Simulation summary

* gaseous W(CO)2(PH3), name: dicarbonyl(phosphine)tungsten: ωB97X-D3(BJ) ZPVE 1.233 eV
* gaseous SnCl2(SMe2)⁻, doublet, in loosely held pieces, anion of: dichloro(dimethyl sulfide)tin: ωB97X-D3(BJ) ZPVE 2.147 eV
* gaseous Mo(CO)2(PF3)⁻, doublet, anion of: dicarbonyl(trifluorophosphine)molybdenum: ωB97X-D3(BJ) ZPVE 0.742 eV
* gaseous TiCpCl⁺, doublet, cation of: chloro(cyclopentadienyl)titanium: ωB97X-D3(BJ) ZPVE 2.338 eV
* gaseous AlH(NH3)⁺, doublet, cation of: amminehydridoaluminium: ωB97X-D3(BJ) ZPVE 1.213 eV, lowest harmonic wavenumber ν̃_min 92 cm^-1, highest normal-mode frequency (harmonic) 3537 cm^-1
* gaseous InH2Me⁻, doublet, anion of: dihydrido(methyl)indium: ωB97X-D3(BJ) ZPVE 1.220 eV, lowest harmonic wavenumber ν̃_min 111 cm^-1, highest normal-mode frequency (harmonic) 3115 cm^-1
* gaseous RuCl(CO)⁻, triplet, anion of: carbonylchlororuthenium: ωB97X-D3(BJ) ZPVE 0.236 eV, lowest harmonic wavenumber ν̃_min 66 cm^-1, highest normal-mode frequency (harmonic) 1912 cm^-1
* gaseous SnHCl⁻, doublet, anion of: chlorohydridotin: ωB97X-D3(BJ) ZPVE 0.151 eV
* gaseous GaMe(OtBu), name: (tert-butoxo)(methyl)gallium: ωB97X-D3(BJ) ZPVE 4.391 eV
* gaseous SiCl(OH)⁻, doublet, anion of: chloro(hydroxo)silicon: ωB97X-D3(BJ) ZPVE 0.381 eV
* gaseous AsFCl2⁺, doublet, cation of: dichlorofluoroarsine: ωB97X-D3(BJ) ZPVE 0.146 eV
* gaseous InCl(AsH3)⁺, doublet, cation of: (arsine)chloroindium: ωB97X-D3(BJ) ZPVE 0.701 eV, lowest harmonic wavenumber ν̃_min 52 cm^-1, highest normal-mode frequency (harmonic) 2388 cm^-1
* gaseous AuF2, name: gold difluoride: ωB97X-D3(BJ) ZPVE 0.092 eV
* gaseous SnCl3(SMe)⁻, doublet, anion of: trichloro(methanethiolato)tin: ωB97X-D3(BJ) ZPVE 1.146 eV
* gaseous BCl(NH2), name: amidochloroboron: ωB97X-D3(BJ) ZPVE 0.832 eV, lowest harmonic wavenumber ν̃_min 339 cm^-1, highest normal-mode frequency (harmonic) 3706 cm^-1
* gaseous SiHFBrI⁻, doublet, anion of: bromofluoroiodosilane: ωB97X-D3(BJ) ZPVE 0.336 eV, lowest harmonic wavenumber ν̃_min 88 cm^-1, highest normal-mode frequency (harmonic) 2150 cm^-1